Compound  Space group  System  Theory  Remark  Result
monoclinic Cr<sub>3</sub>Te<sub>4</sub>  #12  (010)-plane biaxial strain: -3%, cell clamped out of plane  PET-OMat-S (machine-learned potential)  -  energy relative to the unstrained cell 14.26 meV/atom; mean in-plane stress, positive in tension -3.166 GPa
AsBrGa$_{2}$  R3m  (0001)-plane biaxial strain: +1%  DFT-LDA  -  energy relative to the unstrained cell 1.354 meV/atom; mean in-plane stress, positive in tension 0.809 GPa
Pb6Sn2Se3Te5  Amm2  +1% biaxial strain in the (001) plane  GFN1-xTB (tight binding)  -  energy relative to the unstrained cell 5.010 meV/atom; mean in-plane stress, positive in tension 2.866 GPa
orthorhombic MgZnSSe  #25  under uniaxial strain of +1% in the [001] direction  PET-OMat-S (machine-learned potential)  -  energy relative to the unstrained cell 0.326 meV/atom; uniaxial stress, positive in tension 0.438 GPa
tetragonal CaCu<sub>2</sub>O<sub>2</sub>  #141  shear strain of +2.25% between the [110] and [001] directions  PET-OMAD-S (machine-learned potential)  -  energy relative to the unstrained cell 0.449 meV/atom; shear stress 0.521 GPa
tetragonal Ba<sub>2</sub>SrTi<sub>3</sub>O<sub>9</sub>  #99  (100)-plane biaxial strain: +3%, cell clamped out of plane  rigid-ion Morse (force field)  doubtful  energy relative to the unstrained cell 23.12 meV/atom; mean in-plane stress, positive in tension 9.037 GPa
alpha-quartz GeO<sub>2</sub>  -  (0001) plane strained biaxially by -1.2%  PET-OMat-S (machine-learned potential)  -  energy relative to the unstrained cell 0.923 meV/atom; mean in-plane stress, positive in tension -0.857 GPa
tetragonal La<sub>2</sub>ScAlO<sub>6</sub>  #87  +2% strain along the [100] axis, no transverse cell relaxation  MACE-MPA-0+D3(BJ) (machine-learned potential)  -  energy relative to the unstrained cell 4.274 meV/atom; uniaxial stress, positive in tension 5.579 GPa